Task: estimate the DFT (PBEsol) result for W on Cu(111)-supported pseudomorphic bilayer Ru (one adatom) (remark: probably depends on the cell's size; the added element's arrangement is assumed).
Answer: distance to the nearest Ru atom (at the easiest hop's saddle) 2.39 Å, height above the clean surface's outermost atom (at the easiest hop's saddle) 1.87 Å, Bader charge (at the easiest hop's saddle) 0.51 e and magnitude of its Hirshfeld spin moment (at the easiest hop's saddle) 0.00 μB

Task: estimate the rev-vdW-DF2 result for a B monomer on bare RuAl(110).
Answer: distance to the nearest Ru atom (at the easiest hop's saddle) 1.85 Å, height above the clean surface's outermost atom (at the easiest hop's saddle) 1.44 Å, Bader charge (at the easiest hop's saddle) -0.31 e and magnitude of its Hirshfeld spin moment (at the easiest hop's saddle) 0.00 μB